Relaxed structures from a DFT study of Y on Zr's site next to a vacancy of O in HfZrO4 (Pc)

They can include metastable forms and reference structures, such as a clean host or a free molecule. Learned potentials proposed many of the starting structures, and made any amorphous part.

A periodic cell (Hf24O95YZr23, charge -3), relaxed in HSE06:
143
Lattice="-5.2731 -10.1022 5.0861 -5.25 5.0511 -10.1482 5.2808 -5.0511 -10.1641" pbc="T T T"
Y -0.039 -1.302 -17.743
O -1.405 -4.881 -16.505
O -1.391 0.204 -16.471
O -0.737 -2.21 -15.797
Hf 0.231 -3.893 -15.291
Hf -2.427 -6.227 -15.224
Hf -2.419 -1.182 -15.236
O -3.807 -5.217 -13.958
O -1.167 -4.857 -13.978
O -3.834 -0.196 -13.984
O -1.166 0.167 -13.978
O -4.536 -7.894 -13.409
O -1.911 -7.208 -13.411
O -4.558 -2.866 -13.418
O 0.726 -2.882 -13.421
O -1.951 -2.143 -13.359
Zr -2.791 1.178 -12.762
Zr -2.75 -8.91 -12.677
Zr -5.397 -6.222 -12.675
Zr -0.131 -6.218 -12.701
Zr 2.508 -3.882 -12.688
Zr -2.779 -3.849 -12.682
Zr -0.132 -1.201 -12.713
O -3.947 -10.217 -11.36
O -1.366 -9.884 -11.397
O -4.036 -5.206 -11.401
O 1.221 -5.222 -11.418
O -1.404 -4.852 -11.426
O 3.848 -4.901 -11.436
O -4.004 -0.146 -11.406
O -1.399 0.215 -11.443
O -3.472 2.381 -11.258
O -3.34 -7.858 -10.87
O -5.957 -7.235 -10.89
O -0.703 -7.219 -10.874
O 1.937 -2.864 -10.875
O -3.335 -2.849 -10.863
O -5.965 -2.201 -10.88
O -0.692 -2.183 -10.886
Hf -2.426 -11.264 -10.157
Hf -5.069 -8.921 -10.151
Hf 0.184 -8.914 -10.159
Hf 0.191 -3.865 -10.151
Hf -2.426 -1.148 -10.175
Hf -2.447 -6.199 -10.148
Hf 2.831 -6.231 -10.148
Hf -5.069 -3.85 -10.107
Hf -4.89 1.261 -10.037
O -6.497 0.2 -8.972
O -3.815 -10.282 -8.863
O -1.195 -9.917 -8.875
O -3.818 -5.228 -8.865
O 1.425 -5.249 -8.898
O -6.441 -4.883 -8.872
O -1.186 -4.868 -8.899
O 4.024 -4.825 -8.928
O -3.854 -0.307 -8.889
O -1.183 0.154 -8.911
O -7.144 -7.263 -8.407
O 3.311 -7.277 -8.378
O -1.925 -7.234 -8.355
O 0.728 -2.87 -8.362
O -1.906 -2.194 -8.368
O -1.924 -12.288 -8.337
O -4.556 -7.922 -8.318
O 0.696 -7.934 -8.348
O -4.557 -2.871 -8.304
O -7.174 -2.174 -8.345
Zr -0.145 -11.297 -7.62
Zr -2.787 -8.916 -7.605
Zr 2.483 -8.928 -7.644
Zr -5.453 -6.234 -7.572
Zr -0.155 -6.237 -7.634
Zr -8.027 -3.861 -7.559
Zr 2.521 -3.893 -7.64
Zr -2.806 -3.83 -7.593
Zr -0.154 -1.175 -7.617
Zr -5.406 -1.062 -7.623
Zr -2.895 1.188 -7.641
O 1.237 -5.253 -6.374
O -1.413 -4.898 -6.374
O -4.039 -10.301 -6.331
O 1.211 -10.283 -6.342
O -1.416 -9.919 -6.332
O -4.059 -5.257 -6.321
O -9.362 -5.151 -6.323
O -6.693 -4.895 -6.316
O -3.946 -0.304 -6.272
O -1.353 0.176 -6.326
O -0.732 -2.234 -5.862
O -0.722 -12.297 -5.809
O -3.36 -7.913 -5.798
O 1.91 -7.914 -5.81
O -0.724 -7.254 -5.821
O 1.932 -2.864 -5.84
O -8.62 -2.82 -5.788
O -5.982 -2.194 -5.78
O -3.371 2.24 -5.813
O -6.032 -7.277 -5.735
O -3.316 -2.915 -5.743
Hf 0.166 -13.974 -5.051
Hf -2.445 -11.282 -5.068
Hf -5.088 -8.947 -5.071
Hf 0.186 -8.917 -5.078
Hf -2.455 -6.223 -5.082
Hf -5.117 -3.883 -5.07
Hf 0.183 -3.894 -5.139
Hf -2.407 -1.182 -5.062
Hf -7.801 -6.408 -4.908
O -1.19 -4.881 -3.861
O -3.821 -10.278 -3.804
O -1.189 -9.924 -3.811
O -9.049 -5.153 -3.808
O -3.821 -5.243 -3.798
O -6.438 -4.876 -3.773
O -3.8 -0.18 -3.789
O -1.15 0.141 -3.791
O 0.695 -2.863 -3.424
O -1.921 -12.266 -3.264
O -4.57 -7.933 -3.264
O -1.922 -7.246 -3.295
O -4.579 -2.865 -3.26
O -1.902 -2.193 -3.225
O -7.19 -7.162 -3.077
Zr -2.785 -8.914 -2.528
Zr -5.396 -6.232 -2.503
Zr -0.168 -6.208 -2.527
Zr -2.791 -3.869 -2.54
Zr -0.08 -1.243 -2.473
O -1.487 -4.957 -1.362
O -4.03 -10.303 -1.254
O -1.415 -9.912 -1.256
O -4.06 -5.22 -1.24
O -3.356 -7.91 -0.748
O -3.365 -2.853 -0.732
O -5.955 -7.218 -0.646
O -0.707 -2.201 -0.638
Hf -2.454 -11.286 -0.006
Hf -5.089 -8.944 0.016
Hf -2.455 -6.218 -0.005
O -3.795 -10.278 1.287
O -3.856 -5.239 1.27
O -4.563 -7.917 1.816

A periodic cell (Hf24O95YZr23, charge -1), relaxed in HSE06:
143
Lattice="-5.2731 -10.1022 5.0861 -5.25 5.0511 -10.1482 5.2808 -5.0511 -10.1641" pbc="T T T"
Y -0.046 -1.187 -17.695
O -1.384 -4.862 -16.496
O -1.399 0.225 -16.438
O -0.731 -2.2 -15.785
Hf -2.435 -6.221 -15.223
Hf 0.202 -3.874 -15.215
Hf -2.434 -1.169 -15.206
O -3.816 -5.212 -13.963
O -1.181 -4.848 -13.958
O -3.823 -0.171 -13.956
O -1.186 0.186 -13.938
O -4.549 -7.892 -13.422
O -1.921 -7.184 -13.41
O -4.553 -2.868 -13.414
O 0.731 -2.878 -13.407
O -1.951 -2.15 -13.346
Zr -5.414 -6.226 -12.682
Zr -0.144 -6.23 -12.689
Zr -2.778 -3.867 -12.674
Zr 2.5 -3.875 -12.672
Zr -0.147 -1.188 -12.703
Zr -2.765 1.185 -12.686
Zr -2.772 -8.903 -12.65
O -1.432 -9.942 -11.415
O -4.033 -5.234 -11.409
O 1.23 -5.232 -11.414
O -1.399 -4.868 -11.409
O 3.875 -4.885 -11.434
O -4.021 -0.189 -11.418
O -1.389 0.188 -11.407
O -0.721 -7.258 -10.891
O -5.968 -7.21 -10.868
O -3.339 -2.874 -10.852
O 1.937 -2.867 -10.862
O -5.966 -2.192 -10.864
O -0.689 -2.195 -10.873
O -3.327 2.201 -10.897
O -3.348 -7.911 -10.843
Hf -5.087 -8.916 -10.165
Hf -2.43 -1.191 -10.16
Hf -2.429 -11.282 -10.144
Hf 0.191 -8.921 -10.146
Hf -2.444 -6.224 -10.144
Hf 2.838 -6.229 -10.133
Hf -5.083 -3.877 -10.137
Hf 0.194 -3.879 -10.144
Hf -5.061 1.167 -10.147
O -3.832 -10.28 -8.941
O -1.186 -9.928 -8.883
O -3.822 -5.237 -8.879
O 1.426 -5.247 -8.882
O -6.454 -4.874 -8.873
O -1.191 -4.878 -8.884
O 4.018 -4.804 -8.921
O -3.813 -0.263 -8.889
O -6.447 0.151 -8.889
O -1.186 0.171 -8.887
O 3.312 -7.273 -8.387
O -4.494 2.067 -8.409
O -1.925 -12.287 -8.325
O -4.547 -7.925 -8.307
O 0.689 -7.933 -8.345
O -7.182 -7.228 -8.338
O -1.919 -7.233 -8.344
O -4.564 -2.895 -8.318
O 0.719 -2.876 -8.343
O -7.184 -2.19 -8.335
O -1.908 -2.196 -8.347
Zr -0.145 -11.288 -7.602
Zr -2.788 -8.921 -7.624
Zr 2.489 -8.91 -7.619
Zr -5.413 -6.242 -7.6
Zr -0.143 -6.235 -7.607
Zr -8.049 -3.864 -7.588
Zr -2.782 -3.869 -7.605
Zr 2.505 -3.88 -7.62
Zr -5.405 -1.186 -7.604
Zr -0.145 -1.192 -7.611
Zr -2.792 1.166 -7.641
O -4.035 -10.292 -6.357
O 1.22 -10.285 -6.337
O -1.408 -9.918 -6.339
O -9.308 -5.234 -6.308
O -4.036 -5.239 -6.328
O 1.229 -5.228 -6.342
O -6.673 -4.864 -6.323
O -1.407 -4.868 -6.338
O -4.026 -0.175 -6.333
O -1.404 0.183 -6.332
O -3.407 2.275 -5.877
O -0.714 -12.298 -5.793
O -3.338 -7.919 -5.791
O 1.907 -7.9 -5.809
O -5.972 -7.24 -5.79
O -0.714 -7.237 -5.794
O -3.343 -2.856 -5.799
O -8.613 -2.843 -5.796
O 1.915 -2.846 -5.798
O -5.976 -2.186 -5.781
O -0.715 -2.193 -5.805
Hf -2.448 -11.278 -5.069
Hf -5.08 -8.93 -5.079
Hf 0.184 -8.92 -5.078
Hf -7.709 -6.223 -5.05
Hf -2.45 -6.228 -5.069
Hf -5.079 -3.874 -5.064
Hf 0.19 -3.871 -5.076
Hf -2.444 -1.175 -5.072
Hf 0.179 -13.978 -5.047
O -3.834 -10.279 -3.816
O -1.201 -9.913 -3.812
O -9.032 -5.179 -3.777
O -3.815 -5.223 -3.799
O -6.426 -4.876 -3.795
O -1.192 -4.872 -3.812
O -3.819 -0.174 -3.801
O -1.191 0.176 -3.808
O -4.557 -7.921 -3.272
O -7.179 -7.238 -3.267
O -1.93 -7.229 -3.263
O -4.562 -2.861 -3.267
O 0.708 -2.867 -3.275
O -1.924 -2.183 -3.272
O -1.943 -12.253 -3.244
Zr -2.79 -8.916 -2.535
Zr -5.421 -6.244 -2.527
Zr -0.157 -6.23 -2.534
Zr -2.79 -3.859 -2.523
Zr -0.151 -1.187 -2.525
O -4.046 -10.284 -1.26
O -1.418 -9.899 -1.257
O -4.064 -5.23 -1.252
O -1.43 -4.883 -1.269
O -3.357 -7.907 -0.726
O -5.986 -7.258 -0.715
O -3.369 -2.853 -0.725
O -0.723 -2.21 -0.734
Hf -2.456 -11.277 0.006
Hf -5.089 -8.932 0.01
Hf -2.458 -6.231 0.01
O -3.834 -10.278 1.28
O -3.834 -5.231 1.274
O -4.569 -7.918 1.812

A periodic cell (Hf24O95YZr23, charge +2, net moment 1 μB), relaxed in HSE06:
143
Lattice="-5.2731 -10.1022 5.0861 -5.25 5.0511 -10.1482 5.2808 -5.0511 -10.1641" pbc="T T T"
Y -0.119 -1.12 -17.69
O -1.361 -4.884 -16.507
O -1.386 0.199 -16.428
O -3.18 -2.799 -15.997
O -0.931 -2.347 -15.869
Hf -2.438 -6.238 -15.223
Hf 0.218 -3.986 -15.195
Hf -2.47 -1.063 -15.133
O -3.801 -5.229 -13.961
O -1.179 -4.885 -13.948
O -3.824 -0.137 -13.904
O -1.165 0.197 -13.917
O -4.514 -2.861 -13.471
O 0.739 -2.847 -13.502
O -4.549 -7.926 -13.418
O -1.904 -7.244 -13.436
O -1.925 -2.139 -13.346
Zr -2.775 -8.905 -12.67
Zr -0.143 -6.257 -12.658
Zr -5.396 -6.241 -12.663
Zr -2.763 -3.853 -12.668
Zr 2.508 -3.868 -12.675
Zr -0.135 -1.194 -12.656
Zr -2.76 1.23 -12.634
O -1.396 -9.935 -11.407
O -4.035 -5.199 -11.413
O 1.237 -5.235 -11.413
O -1.391 -4.864 -11.405
O 3.867 -4.893 -11.425
O -4.048 -0.234 -11.401
O -1.417 0.191 -11.366
O -3.979 -10.177 -11.321
O -3.345 -7.836 -10.888
O -5.971 -7.22 -10.856
O -0.708 -7.248 -10.874
O -3.338 -2.836 -10.872
O 1.902 -2.842 -10.913
O -5.997 -2.208 -10.906
O -0.724 -2.185 -10.836
O -3.413 2.205 -10.846
Hf -5.162 1.076 -10.312
Hf -2.482 -11.25 -10.157
Hf 0.193 -3.89 -10.152
Hf -5.055 -8.868 -10.098
Hf 0.196 -8.927 -10.148
Hf -2.439 -6.204 -10.129
Hf 2.84 -6.24 -10.148
Hf -5.071 -3.862 -10.149
Hf -2.436 -1.169 -10.113
O -1.188 -9.944 -8.894
O 1.441 -5.269 -8.868
O -3.817 -5.196 -8.874
O -6.445 -4.853 -8.876
O -1.184 -4.85 -8.871
O 4 -4.812 -8.911
O -6.412 0.15 -8.908
O -3.816 -10.271 -8.836
O -3.842 0.196 -8.843
O -1.136 0.156 -8.845
O 3.509 -7.382 -8.475
O -1.918 -12.316 -8.409
O 0.73 -2.89 -8.36
O -4.506 -2.781 -8.395
O -4.526 -7.888 -8.324
O 0.767 -7.923 -8.34
O -7.186 -7.22 -8.328
O -1.89 -7.234 -8.34
O -7.173 -2.178 -8.344
O -1.941 -2.134 -8.306
Zr 2.521 -8.945 -7.672
Zr -0.155 -11.29 -7.605
Zr -2.773 -8.911 -7.585
Zr -5.412 -6.212 -7.602
Zr -0.132 -6.235 -7.608
Zr -8.046 -3.855 -7.596
Zr -2.762 -3.867 -7.596
Zr 2.497 -3.869 -7.612
Zr -5.404 -1.188 -7.58
Zr -0.097 -1.224 -7.599
Zr -2.585 1.144 -7.492
O -4.048 -10.277 -6.308
O 1.235 -10.252 -6.35
O -1.41 -9.934 -6.334
O -9.304 -5.218 -6.328
O -4.039 -5.234 -6.34
O 1.234 -5.228 -6.308
O -1.4 -4.889 -6.34
O -6.665 -4.848 -6.333
O -3.965 -0.216 -6.315
O -1.361 0.125 -6.282
O -3.634 2.338 -6.073
O -0.736 -12.313 -5.827
O -3.336 -7.91 -5.785
O -6.003 -7.251 -5.809
O -0.646 -7.265 -5.797
O -3.349 -2.89 -5.787
O -8.629 -2.837 -5.803
O 1.912 -2.844 -5.799
O -5.971 -2.194 -5.805
O -0.717 -2.226 -5.803
Hf 0.167 -13.981 -5.061
Hf -2.457 -11.286 -5.06
Hf 0.169 -8.975 -5.058
Hf -5.084 -8.917 -5.061
Hf -7.727 -6.211 -5.092
Hf -2.443 -6.229 -5.075
Hf -5.092 -3.892 -5.067
Hf 0.183 -3.872 -5.053
Hf -2.437 -1.244 -5.037
O -3.809 -10.278 -3.788
O -1.175 -9.93 -3.815
O -9.081 -5.224 -3.808
O -3.834 -5.246 -3.816
O -6.463 -4.903 -3.798
O -1.198 -4.894 -3.813
O -3.819 -0.181 -3.794
O -1.193 0.162 -3.793
O -1.932 -12.265 -3.251
O -4.595 -7.92 -3.26
O -7.321 -7.257 -3.305
O -1.928 -7.255 -3.285
O -4.564 -2.874 -3.274
O -1.92 -2.209 -3.259
O 0.705 -2.869 -3.246
Zr -0.169 -6.283 -2.566
Zr -2.797 -8.925 -2.524
Zr -5.448 -6.242 -2.527
Zr -2.823 -3.877 -2.546
Zr -0.143 -1.178 -2.525
O -1.423 -9.909 -1.265
O -4.079 -5.259 -1.263
O -1.434 -4.893 -1.288
O -4.045 -10.286 -1.242
O -6.153 -7.366 -0.819
O -3.404 -7.898 -0.734
O -3.361 -2.872 -0.74
O -0.705 -2.204 -0.731
Hf -2.458 -11.27 0.006
Hf -5.089 -8.937 0.033
Hf -2.472 -6.265 0.004
O -3.831 -10.27 1.28
O -3.824 -5.238 1.259
O -4.562 -7.898 1.788

A periodic cell (Hf24O95YZr23, charge +1), relaxed in HSE06:
143
Lattice="-5.2731 -10.1022 5.0861 -5.25 5.0511 -10.1482 5.2808 -5.0511 -10.1641" pbc="T T T"
Y -0.124 -1.131 -17.66
O -1.381 -4.862 -16.505
O -1.406 0.208 -16.437
O -0.769 -2.237 -15.821
Hf -2.443 -6.231 -15.229
Hf 0.192 -3.889 -15.207
Hf -2.445 -1.191 -15.191
O -3.81 -5.237 -13.964
O -1.182 -4.875 -13.96
O -3.817 -0.175 -13.947
O -1.175 0.188 -13.922
O -4.553 -7.928 -13.42
O -1.904 -7.238 -13.441
O -4.54 -2.882 -13.447
O 0.739 -2.864 -13.444
O -1.934 -2.163 -13.357
Zr -2.777 -8.905 -12.679
Zr -5.403 -6.234 -12.675
Zr -0.141 -6.239 -12.68
Zr -2.773 -3.87 -12.675
Zr 2.509 -3.875 -12.676
Zr -0.14 -1.19 -12.674
Zr -2.759 1.189 -12.679
O -1.386 -9.929 -11.419
O -4.039 -5.203 -11.414
O 1.236 -5.241 -11.418
O -1.392 -4.865 -11.414
O 3.869 -4.909 -11.427
O -4.036 -0.246 -11.428
O -1.417 0.19 -11.374
O -3.963 -10.176 -11.329
O -3.35 -7.84 -10.891
O -5.972 -7.224 -10.858
O -0.71 -7.245 -10.886
O 1.913 -2.856 -10.892
O -3.333 -2.847 -10.864
O -5.988 -2.196 -10.903
O -3.405 2.193 -10.862
O -0.723 -2.183 -10.84
Hf -5.146 1.063 -10.329
Hf -2.466 -11.25 -10.165
Hf 0.195 -8.923 -10.159
Hf -5.074 -3.857 -10.15
Hf 0.194 -3.891 -10.159
Hf -5.07 -8.887 -10.107
Hf -2.443 -6.209 -10.139
Hf 2.835 -6.244 -10.141
Hf -2.43 -1.176 -10.12
O -1.19 -9.94 -8.9
O 1.431 -5.267 -8.882
O -3.823 -5.196 -8.877
O -6.446 -4.854 -8.875
O -1.19 -4.851 -8.878
O 3.997 -4.812 -8.914
O -6.403 0.169 -8.912
O -3.833 0.178 -8.865
O -3.818 -10.279 -8.844
O -1.13 0.145 -8.847
O -1.919 -12.319 -8.409
O 0.725 -7.919 -8.363
O 3.45 -7.353 -8.429
O 0.719 -2.893 -8.361
O -4.516 -2.774 -8.391
O -4.54 -7.899 -8.33
O -7.19 -7.228 -8.333
O -1.915 -7.231 -8.35
O -7.178 -2.17 -8.341
O -1.945 -2.133 -8.305
Zr -0.161 -11.294 -7.613
Zr -2.779 -8.913 -7.592
Zr 2.474 -8.916 -7.62
Zr -5.418 -6.221 -7.605
Zr -0.148 -6.235 -7.609
Zr -8.045 -3.853 -7.595
Zr -2.773 -3.861 -7.602
Zr 2.494 -3.881 -7.617
Zr -5.41 -1.165 -7.579
Zr -0.095 -1.232 -7.591
Zr -2.583 1.127 -7.501
O -4.05 -10.286 -6.316
O 1.219 -10.3 -6.349
O -1.413 -9.935 -6.343
O -9.306 -5.227 -6.332
O -4.047 -5.228 -6.344
O 1.225 -5.234 -6.337
O -6.67 -4.854 -6.336
O -1.412 -4.877 -6.347
O -3.985 -0.189 -6.328
O -1.356 0.127 -6.28
O -3.508 2.306 -6.037
O -0.738 -12.324 -5.83
O -3.36 -7.911 -5.795
O 1.894 -7.903 -5.833
O -0.729 -7.257 -5.807
O -6 -7.249 -5.806
O -8.621 -2.853 -5.795
O -3.356 -2.878 -5.789
O 1.904 -2.839 -5.808
O -5.979 -2.188 -5.813
O -0.719 -2.226 -5.796
Hf 0.167 -13.99 -5.06
Hf -2.452 -11.286 -5.059
Hf -5.087 -8.925 -5.065
Hf 0.179 -8.941 -5.091
Hf -7.732 -6.224 -5.097
Hf -2.458 -6.228 -5.086
Hf -5.101 -3.885 -5.071
Hf 0.192 -3.89 -5.068
Hf -2.447 -1.229 -5.034
O -3.812 -10.281 -3.793
O -1.188 -9.929 -3.813
O -9.079 -5.229 -3.812
O -3.847 -5.24 -3.818
O -6.466 -4.902 -3.805
O -1.207 -4.891 -3.826
O -3.813 -0.173 -3.797
O -1.182 0.158 -3.793
O -4.595 -7.924 -3.261
O -7.318 -7.263 -3.305
O -1.943 -7.245 -3.284
O -4.565 -2.869 -3.281
O -1.923 -2.204 -3.254
O -1.936 -12.267 -3.248
O 0.7 -2.893 -3.247
Zr -0.171 -6.282 -2.585
Zr -2.824 -3.877 -2.553
Zr -2.789 -8.928 -2.531
Zr -5.44 -6.239 -2.533
Zr -0.14 -1.19 -2.525
O -1.42 -9.909 -1.263
O -4.066 -5.259 -1.268
O -1.426 -4.89 -1.3
O -4.04 -10.283 -1.245
O -6.092 -7.334 -0.801
O -3.379 -7.903 -0.722
O -3.357 -2.873 -0.746
O -0.699 -2.21 -0.703
Hf -2.455 -11.275 0.003
Hf -5.079 -8.933 0.032
Hf -2.468 -6.251 0.009
O -3.828 -10.279 1.281
O -3.826 -5.227 1.263
O -4.559 -7.905 1.795

A periodic cell (Hf24O95YZr23, net moment 1 μB), relaxed in HSE06:
143
Lattice="-5.2731 -10.1022 5.0861 -5.25 5.0511 -10.1482 5.2808 -5.0511 -10.1641" pbc="T T T"
Y -0.083 -1.214 -17.73
O -1.393 -4.875 -16.497
O -1.396 0.199 -16.455
O -0.751 -2.238 -15.838
Hf -2.442 -6.23 -15.226
Hf 0.197 -3.886 -15.216
Hf -2.431 -1.182 -15.21
O -3.809 -5.228 -13.959
O -1.18 -4.873 -13.957
O -3.815 -0.174 -13.957
O -1.176 0.185 -13.937
O -4.548 -7.915 -13.42
O -1.904 -7.232 -13.432
O -4.546 -2.873 -13.429
O 0.728 -2.874 -13.424
O -1.934 -2.16 -13.365
Zr -2.769 -8.907 -12.675
Zr -5.404 -6.235 -12.673
Zr -0.138 -6.236 -12.681
Zr -2.773 -3.865 -12.676
Zr 2.502 -3.868 -12.683
Zr -0.138 -1.19 -12.679
Zr -2.764 1.181 -12.684
O -3.957 -10.209 -11.352
O -1.373 -9.911 -11.417
O -4.039 -5.211 -11.41
O 1.235 -5.232 -11.419
O -1.397 -4.864 -11.412
O 3.872 -4.888 -11.441
O -4.03 -0.214 -11.428
O -1.404 0.187 -11.393
O -3.349 -7.855 -10.884
O -5.97 -7.231 -10.858
O -0.708 -7.239 -10.879
O -3.337 -2.854 -10.86
O 1.926 -2.859 -10.881
O -5.977 -2.191 -10.886
O -0.705 -2.188 -10.855
O -3.363 2.181 -10.859
Hf -2.452 -11.254 -10.159
Hf 0.195 -8.921 -10.156
Hf 0.195 -3.882 -10.151
Hf -5.101 1.12 -10.231
Hf -5.071 -8.914 -10.132
Hf -2.444 -6.213 -10.141
Hf 2.833 -6.23 -10.149
Hf -5.078 -3.865 -10.143
Hf -2.435 -1.177 -10.138
O -3.82 -10.282 -8.853
O -1.19 -9.929 -8.89
O 1.431 -5.255 -8.885
O -3.823 -5.213 -8.877
O -6.448 -4.867 -8.873
O -1.189 -4.859 -8.878
O 4.014 -4.818 -8.926
O -3.809 -0.053 -8.893
O -6.418 0.169 -8.888
O -1.156 0.161 -8.867
O -1.921 -12.299 -8.373
O 3.359 -7.316 -8.421
O 0.721 -2.881 -8.352
O -4.538 -2.831 -8.356
O -4.549 -7.912 -8.333
O 0.7 -7.928 -8.349
O -7.19 -7.228 -8.328
O -1.924 -7.227 -8.342
O -7.181 -2.179 -8.343
O -1.93 -2.16 -8.324
Zr -0.156 -11.29 -7.609
Zr -2.781 -8.914 -7.596
Zr 2.477 -8.916 -7.614
Zr -5.415 -6.232 -7.601
Zr -0.146 -6.236 -7.609
Zr -8.046 -3.86 -7.594
Zr -2.776 -3.863 -7.603
Zr 2.507 -3.888 -7.619
Zr -5.412 -1.177 -7.59
Zr -0.119 -1.21 -7.603
Zr -2.695 1.141 -7.571
O -4.044 -10.286 -6.32
O 1.215 -10.294 -6.34
O -1.412 -9.926 -6.336
O -9.304 -5.234 -6.331
O -4.042 -5.232 -6.336
O 1.228 -5.232 -6.342
O -6.672 -4.861 -6.33
O -1.408 -4.869 -6.34
O -4.016 -0.19 -6.335
O -1.395 0.166 -6.315
O -3.424 2.258 -5.911
O -0.726 -12.307 -5.812
O -3.353 -7.908 -5.792
O 1.898 -7.902 -5.819
O -5.987 -7.246 -5.792
O -0.723 -7.247 -5.799
O -3.349 -2.868 -5.791
O -8.619 -2.849 -5.801
O 1.912 -2.847 -5.802
O -5.98 -2.194 -5.801
O -0.714 -2.204 -5.798
Hf 0.172 -13.986 -5.062
Hf -2.449 -11.284 -5.058
Hf -5.083 -8.926 -5.065
Hf 0.181 -8.931 -5.08
Hf -7.727 -6.226 -5.077
Hf -2.452 -6.225 -5.076
Hf -5.091 -3.88 -5.067
Hf 0.193 -3.88 -5.074
Hf -2.447 -1.2 -5.054
O -3.818 -10.276 -3.796
O -1.19 -9.923 -3.806
O -9.055 -5.191 -3.822
O -3.83 -5.23 -3.808
O -6.448 -4.896 -3.8
O -1.197 -4.88 -3.815
O -3.815 -0.178 -3.8
O -1.186 0.169 -3.809
O -4.582 -7.921 -3.259
O -7.278 -7.242 -3.268
O -1.938 -7.235 -3.271
O -4.562 -2.867 -3.273
O 0.707 -2.879 -3.259
O -1.922 -2.191 -3.263
O -1.934 -12.266 -3.245
Zr -0.16 -6.253 -2.559
Zr -2.788 -8.921 -2.527
Zr -5.424 -6.234 -2.523
Zr -2.803 -3.867 -2.538
Zr -0.146 -1.184 -2.532
O -1.421 -9.911 -1.256
O -4.047 -5.248 -1.262
O -1.414 -4.868 -1.272
O -4.049 -10.28 -1.25
O -3.364 -7.903 -0.72
O -6.028 -7.273 -0.747
O -3.363 -2.859 -0.743
O -0.702 -2.193 -0.71
Hf -2.457 -11.28 0.008
Hf -5.087 -8.923 0.02
Hf -2.458 -6.235 0.008
O -3.831 -10.276 1.277
O -3.828 -5.227 1.268
O -4.566 -7.912 1.804

A periodic cell (Hf24O95YZr23, charge -1), relaxed in HSE06:
143
Lattice="-5.2731 -10.1022 5.0861 -5.25 5.0511 -10.1482 5.2808 -5.0511 -10.1641" pbc="T T T"
Y -0.051 -1.276 -17.763
O -1.398 -4.883 -16.499
O -1.4 0.202 -16.456
O -0.746 -2.23 -15.831
Hf -2.441 -6.231 -15.227
Hf 0.203 -3.886 -15.239
Hf -2.426 -1.18 -15.219
O -3.81 -5.225 -13.958
O -1.18 -4.869 -13.964
O -3.82 -0.179 -13.962
O -1.177 0.18 -13.946
O -4.549 -7.905 -13.417
O -1.907 -7.225 -13.428
O -4.552 -2.87 -13.419
O 0.722 -2.881 -13.419
O -1.94 -2.156 -13.362
Zr -2.765 -8.905 -12.671
Zr -5.407 -6.234 -12.671
Zr -0.138 -6.23 -12.688
Zr -2.777 -3.862 -12.677
Zr 2.495 -3.869 -12.688
Zr -0.137 -1.194 -12.687
Zr -2.771 1.171 -12.692
O -3.954 -10.224 -11.36
O -1.372 -9.905 -11.414
O -4.041 -5.217 -11.407
O 1.23 -5.229 -11.418
O -1.401 -4.865 -11.414
O 3.867 -4.882 -11.444
O -4.022 -0.203 -11.42
O -1.395 0.186 -11.408
O -3.35 -7.863 -10.878
O -5.97 -7.235 -10.86
O -0.711 -7.238 -10.879
O -3.339 -2.865 -10.856
O 1.929 -2.861 -10.877
O -5.976 -2.199 -10.877
O -0.699 -2.194 -10.865
O -3.336 2.177 -10.887
Hf -2.447 -11.258 -10.156
Hf 0.191 -8.922 -10.156
Hf 2.832 -6.227 -10.151
Hf -2.437 -1.178 -10.154
Hf -5.076 -8.929 -10.145
Hf -2.446 -6.214 -10.143
Hf -5.081 -3.87 -10.134
Hf 0.194 -3.877 -10.144
Hf -5.053 1.174 -10.142
O -3.824 -10.285 -8.858
O -1.194 -9.926 -8.886
O 1.429 -5.253 -8.886
O -3.823 -5.223 -8.874
O -6.451 -4.877 -8.87
O -1.189 -4.868 -8.881
O 4.02 -4.824 -8.929
O -3.811 -0.163 -8.9
O -6.447 0.156 -8.894
O -1.177 0.166 -8.885
O -1.926 -12.29 -8.353
O 3.323 -7.304 -8.415
O -4.556 -7.921 -8.332
O 0.69 -7.935 -8.345
O -7.19 -7.234 -8.33
O -1.928 -7.23 -8.343
O -4.553 -2.857 -8.335
O 0.721 -2.876 -8.348
O -7.184 -2.19 -8.343
O -1.922 -2.181 -8.339
Zr -0.155 -11.293 -7.609
Zr -2.785 -8.918 -7.599
Zr 2.478 -8.922 -7.62
Zr -5.421 -6.241 -7.593
Zr -0.148 -6.239 -7.611
Zr -8.049 -3.864 -7.592
Zr -2.783 -3.862 -7.601
Zr 2.512 -3.894 -7.62
Zr -5.412 -1.165 -7.603
Zr -0.143 -1.194 -7.607
Zr -2.782 1.178 -7.619
O -4.041 -10.29 -6.323
O 1.212 -10.292 -6.338
O -1.414 -9.923 -6.333
O -9.314 -5.238 -6.326
O -4.047 -5.237 -6.33
O 1.225 -5.236 -6.346
O -6.684 -4.87 -6.323
O -1.41 -4.876 -6.342
O -4.017 -0.214 -6.327
O -1.398 0.168 -6.322
O -3.388 2.235 -5.853
O -0.723 -12.301 -5.802
O -3.352 -7.91 -5.794
O 1.9 -7.906 -5.815
O -5.982 -7.245 -5.781
O -0.723 -7.248 -5.8
O -3.342 -2.874 -5.787
O 1.916 -2.854 -5.8
O -8.622 -2.847 -5.803
O -5.982 -2.196 -5.795
O -0.719 -2.209 -5.808
Hf 0.17 -13.986 -5.059
Hf -2.45 -11.284 -5.059
Hf -5.086 -8.931 -5.066
Hf 0.182 -8.926 -5.075
Hf -7.738 -6.239 -5.053
Hf -2.452 -6.227 -5.072
Hf -5.091 -3.877 -5.065
Hf 0.191 -3.879 -5.08
Hf -2.445 -1.184 -5.07
O -3.825 -10.275 -3.799
O -1.193 -9.923 -3.804
O -9.043 -5.163 -3.822
O -3.823 -5.231 -3.802
O -6.439 -4.886 -3.794
O -1.194 -4.878 -3.817
O -3.819 -0.182 -3.8
O -1.192 0.172 -3.809
O -4.576 -7.922 -3.261
O -1.935 -7.237 -3.271
O -4.565 -2.866 -3.268
O 0.707 -2.874 -3.275
O -1.922 -2.188 -3.263
O -1.935 -12.267 -3.245
O -7.241 -7.225 -3.249
Zr -2.79 -8.919 -2.525
Zr -5.418 -6.234 -2.52
Zr -0.16 -6.233 -2.536
Zr -2.791 -3.868 -2.53
Zr -0.151 -1.187 -2.531
O -4.048 -10.288 -1.254
O -1.423 -9.914 -1.252
O -4.05 -5.241 -1.256
O -1.431 -4.884 -1.276
O -3.365 -7.908 -0.725
O -6.005 -7.251 -0.722
O -3.366 -2.856 -0.738
O -0.702 -2.189 -0.707
Hf -2.46 -11.285 0.01
Hf -5.099 -8.93 0.008
Hf -2.457 -6.23 0.004
O -3.835 -10.278 1.275
O -3.839 -5.234 1.27
O -4.575 -7.92 1.809
